HSE run on monoclinic LaRuGeSi in No. 11 finished: volume = 19.5 Å³/atom
HSE run on Co4Ag in R-3m, on the lattice of Co4Cu finished: magnetic moment = 1.45 μB/atom